DFT results

| Compound | Space group | Case | Method | Remark | Substitution energy E$_{sub}$ [eV] |
|---|---|---|---|---|---|
| triclinic Bi$_{2}$Sb$_{2}$Se$_{3}$Te$_{3}$ | P-1 | I incorporated on the Se sublattice (I$_{\mathrm{Se}}$) (3-fold site), 1 in 9 | DFT-PBEsol | - | 0.14 |
| orthorhombic calcium zirconium sulfide | Pnma | P incorporated on the S sublattice (P$_{\mathrm{S}}$) (next to 2 Zr), 1 in 24 | DFT (LDA) | doubtful: it includes the strain energy of another functional's geometry | 2.60 |
| rhombohedral Hf$_{3}$TaC$_{4}$ | R-3m | Cl incorporated on the C sublattice (Cl$_{\mathrm{C}}$) (next to 6 Hf), 1 in 16 | SevenNet-l3i5 (machine-learned potential) | - | 0.71 |
| zinc-blende CdSe | F-43m | Ag substituting for Cd, 1 in 16 | RPBE | doubtful: it includes the strain energy of another functional's geometry | 1.73 |
| NaCdP | P63mc | In substituting for Cd, 1 in 8 | DFT-r2SCAN | doubtful: it includes the strain energy of another functional's geometry | 0.30 |
| pyrochlore lanthanum dititanate | Fd-3m | Nb incorporated on the Ti sublattice (Nb$_{\mathrm{Ti}}$), 1 in 8 | WC | doubtful: it includes the strain energy of another functional's geometry | 1.79 |
| sulvanite copper niobium selenide | - | Te incorporated on the Se sublattice (Te$_{\mathrm{Se}}$), 1 in 16 | PET-OMat-S (machine-learned potential) | - | 0.44 |
| rhombohedral K$_{2}$O$_{6}$BrCl | R3m | I incorporated on the Cl sublattice (I$_{\mathrm{Cl}}$), 1 in 4 | DFT-r2SCAN | doubtful | -1.17 |
| rhombohedral In$_{7}$PAs$_{6}$ | R3 | Pb incorporated on the In sublattice (Pb$_{\mathrm{In}}$) (site 1 of 3), 1 in 14 | DFT (LDA) | doubtful: it includes the strain energy of another functional's geometry | 1.32 |
| R8 germanium | - | substitutional Al impurity (Al$_{\mathrm{Ge}}$) (site 1 of 2), 1 in 32 | DFT-PBEsol | - | 0.17 |
| rocksalt strontium telluride | Fm-3m | Ba incorporated on the Sr sublattice (Ba$_{\mathrm{Sr}}$), 1 in 16 | DFT-r2SCAN | - | -0.05 |
| 1T-PtSe2 | P-3m1 | P substituting for Se, under +1.6% of biaxial strain in the (0001) plane, 1 in 18 | SevenNet-0 (machine-learned potential) | doubtful: it includes the strain energy of another functional's geometry | 0.15 |
| trigonal Al$_{4}$TeSe$_{2}$S | P3m1 | Cl incorporated on the Se sublattice (Cl$_{\mathrm{Se}}$) (site 1 of 2), 1 in 8 | MACE-MPA-0+D3(BJ) (machine-learned potential) | - | -0.08 |
| hexagonal indium monotelluride | P6$_{3}$/mmc | Cd incorporated on the In sublattice (Cd$_{\mathrm{In}}$), 1 in 16 | r2SCAN+rVV10 | doubtful: it includes the strain energy of another functional's geometry | 0.55 |
| trigonal Mo$_{4}$S$_{3}$Se$_{5}$ | P3m1 | N incorporated on the S sublattice (N$_{\mathrm{S}}$) (site 1 of 3), 1 in 9 | PBE+D3(BJ) | - | 1.96 |
| monoclinic Hf$_{5}$C$_{2}$N$_{3}$ | C2/m | P incorporated on the N sublattice (P$_{\mathrm{N}}$) (site 2 of 2), 1 in 9 | PET-OMAD-S (machine-learned potential) | - | 2.91 |